Simulation summary

(100) BaGaSbF surface [P4/nmm], 7.2 Å film; HSE06 (remark: doubtful: it includes the strain energy of another functional's geometry); surface energy γ 0.38 J m-2
Pd₆Ag₂B (palladium silver boride) [Fm-3m], (111) facet, 4.6 Å film; PET-OMat-S (machine-learned potential); surface energy γ 1.13 J m-2
CaFePN [P4/nmm], (100) surface, 3.6 Å film; vdW-DF-cx (remark: doubtful: it includes the strain energy of another functional's geometry); surface energy γ 2.04 J m-2
(110) intermetallic Li₂PtAl surface [F-43m], 6.4 Å film; HSE12s (remark: doubtful: it includes the strain energy of another functional's geometry); surface energy γ 1.11 J m-2